Task: estimate the r2SCAN result for Pd12CuB4 in #204.
Answer: mean Pd Bader volume 16.3 Å^3, mean Cu Bader volume 11.8 Å^3 and mean B Bader volume 6.0 Å^3

Task: estimate the r2SCAN result for CaYIn in #194.
Answer: mean Ca Bader volume 16.3 Å^3, mean Y Bader volume 21.2 Å^3 and mean In Bader volume 50.0 Å^3

Q: What does r2SCAN give for Hf4RhCu in #123?
A: The mean Hf Bader volume is 17.4 Å^3, the mean Rh Bader volume is 21.9 Å^3 and the mean Cu Bader volume is 18.9 Å^3.

Q: What does r2SCAN give for Ba2PtInO6 in #166?
A: The mean Ba Bader volume is 23.2 Å^3, the mean Pt Bader volume is 11.4 Å^3, the mean In Bader volume is 10.8 Å^3 and the mean O Bader volume is 13.2 Å^3.

Q: What does r2SCAN give for Sr2NiZnGa2 in Ibam?
A: The mean Sr Bader volume is 22.5 Å^3, the mean Ni Bader volume is 17.2 Å^3, the mean Zn Bader volume is 18.7 Å^3 and the mean Ga Bader volume is 30.0 Å^3.

Q: What does r2SCAN give for La2EuSi2 in #127?
A: The mean La Bader volume is 26.9 Å^3, the mean Eu Bader volume is 26.2 Å^3 and the mean Si Bader volume is 30.6 Å^3.

Q: What does r2SCAN give for Sr2PtSn3 in Fmmm?
A: The mean Sr Bader volume is 21.0 Å^3, the mean Pt Bader volume is 34.2 Å^3 and the mean Sn Bader volume is 34.5 Å^3.

Q: What does r²SCAN+rVV10 give for Tm(OH)2Cl in Pnma?
A: The mean Tm Bader volume is 12.2 Å^3, the mean O Bader volume is 12.6 Å^3, the mean H Bader volume is 2.0 Å^3 and the mean Cl Bader volume is 25.7 Å^3.

Task: estimate the r²SCAN+rVV10 result for PdSBrCl in P-1.
Answer: mean Pd Bader volume 17.5 Å^3, mean S Bader volume 19.5 Å^3, mean Br Bader volume 31.2 Å^3 and mean Cl Bader volume 25.7 Å^3

Q: What does r2SCAN give for Ba2PdTaO6 in Fm-3m?
A: The mean Ba Bader volume is 21.4 Å^3, the mean Pd Bader volume is 12.0 Å^3, the mean Ta Bader volume is 8.9 Å^3 and the mean O Bader volume is 12.3 Å^3.

Q: What does r²SCAN+rVV10 give for C18H12CuKN2O2 in P-1?
A: The mean K Bader volume is 19.9 Å^3, the mean Cu Bader volume is 16.2 Å^3, the mean C Bader volume is 10.3 Å^3, the mean O Bader volume is 15.7 Å^3, the mean N Bader volume is 12.8 Å^3 and the mean H Bader volume is 6.8 Å^3.

Task: estimate the r2SCAN result for Rb2CdP2O7 in #14.
Answer: mean Rb Bader volume 27.1 Å^3, mean Cd Bader volume 16.5 Å^3, mean P Bader volume 2.9 Å^3 and mean O Bader volume 17.6 Å^3

Q: What does r2SCAN give for MgPuS2 in #164?
A: The mean Mg Bader volume is 5.8 Å^3, the mean Pu Bader volume is 20.8 Å^3 and the mean S Bader volume is 26.7 Å^3.

Task: estimate the r²SCAN+rVV10 result for SrSn5Te7 in #63.
Answer: mean Sr Bader volume 21.1 Å^3, mean Sn Bader volume 24.5 Å^3 and mean Te Bader volume 39.8 Å^3

Q: What does r2SCAN give for CaCuAs2 in #63?
A: The mean Ca Bader volume is 14.2 Å^3, the mean Cu Bader volume is 14.4 Å^3 and the mean As Bader volume is 25.4 Å^3.

Task: estimate the r²SCAN+rVV10 result for Ba2CeCu2Se5 in C2/m.
Answer: mean Ba Bader volume 26.6 Å^3, mean Ce Bader volume 19.3 Å^3, mean Cu Bader volume 14.5 Å^3 and mean Se Bader volume 31.5 Å^3

Task: estimate the r²SCAN+rVV10 result for SrBi2S4 in #63.
Answer: mean Sr Bader volume 19.2 Å^3, mean Bi Bader volume 21.6 Å^3 and mean S Bader volume 29.9 Å^3

Task: estimate the r2SCAN result for BaIr2Si2 in #14.
Answer: mean Ba Bader volume 25.1 Å^3, mean Ir Bader volume 26.4 Å^3 and mean Si Bader volume 12.4 Å^3

Task: estimate the r²SCAN+rVV10 result for ZnPt(NH3)4(C2O4)2·4H2O in #71.
Answer: mean N Bader volume 14.9 Å^3, mean H Bader volume 2.5 Å^3, mean Zn Bader volume 8.6 Å^3, mean Pt Bader volume 24.5 Å^3, mean C Bader volume 5.4 Å^3 and mean O Bader volume 17.5 Å^3

Task: estimate the r2SCAN result for Zr2MnGa2 in #127.
Answer: mean Zr Bader volume 16.2 Å^3, mean Mn Bader volume 17.6 Å^3 and mean Ga Bader volume 21.0 Å^3

Task: estimate the r2SCAN result for TaNb2Au2 in #139.
Answer: mean Ta Bader volume 17.7 Å^3, mean Nb Bader volume 15.5 Å^3 and mean Au Bader volume 19.8 Å^3

Q: What does r2SCAN give for SrCa2Sn9 in P4/mmm?
A: The mean Sr Bader volume is 18.7 Å^3, the mean Ca Bader volume is 14.5 Å^3 and the mean Sn Bader volume is 31.0 Å^3.

Q: What does r²SCAN+U+rVV10 give for CoH10As4O16 in #2?
A: The mean Co Bader volume is 9.2 Å^3, the mean H Bader volume is 1.5 Å^3, the mean As Bader volume is 7.8 Å^3 and the mean O Bader volume is 16.3 Å^3.

Q: What does r²SCAN+rVV10 give for Ca2SbSe in C2/m?
A: The mean Ca Bader volume is 14.4 Å^3, the mean Sb Bader volume is 47.2 Å^3 and the mean Se Bader volume is 37.8 Å^3.

Task: estimate the r2SCAN result for Na2S in P63/mmc.
Answer: mean Na Bader volume 9.7 Å^3 and mean S Bader volume 40.9 Å^3

Task: estimate the r2SCAN result for Mg3Ag2Sn in #123.
Answer: mean Mg Bader volume 6.8 Å^3, mean Ag Bader volume 31.1 Å^3 and mean Sn Bader volume 36.9 Å^3

Task: estimate the r²SCAN+rVV10 result for Cs2ThBr6 in #164.
Answer: mean Cs Bader volume 39.1 Å^3, mean Th Bader volume 21.0 Å^3 and mean Br Bader volume 39.9 Å^3

Task: estimate the r2SCAN result for Gd2Pd2Cd in #127.
Answer: mean Gd Bader volume 18.2 Å^3, mean Pd Bader volume 24.7 Å^3 and mean Cd Bader volume 26.1 Å^3

Task: estimate the r²SCAN+rVV10 result for K2CeNp2S6 in C2/m.
Answer: mean K Bader volume 22.0 Å^3, mean Ce Bader volume 19.3 Å^3, mean Np Bader volume 20.6 Å^3 and mean S Bader volume 34.3 Å^3

Q: What does r2SCAN give for Pd8CuTe2 in #71?
A: The mean Pd Bader volume is 16.3 Å^3, the mean Cu Bader volume is 11.8 Å^3 and the mean Te Bader volume is 19.4 Å^3.

Task: estimate the r²SCAN+rVV10 result for Ta3Br7 in #64.
Answer: mean Ta Bader volume 14.8 Å^3 and mean Br Bader volume 31.2 Å^3

Q: What does r²SCAN+rVV10 give for C14H8I2N4 in #14?
A: The mean C Bader volume is 11.3 Å^3, the mean H Bader volume is 6.3 Å^3, the mean N Bader volume is 19.7 Å^3 and the mean I Bader volume is 41.9 Å^3.